DFT results

Calculations on the thallium titanium oxide Tl12Ti5O16 (I-43m) with r2SCAN yield a heat of formation of -1.86 eV/atom. Calculations on the rubidium mercury bromide RbHgBr3 (P4/mmm) with r²SCAN+rVV10 yield a heat of formation of -1.14 eV/atom. Calculations on the calcium magnesium cadmium oxide Ca3MgCdO5 (P3m1) with r2SCAN yield a heat of formation of -2.65 eV/atom. Calculations on the Hf-Ni compound HfNi3 (P63/mmc) with r2SCAN yield a heat of formation of -0.49 eV/atom.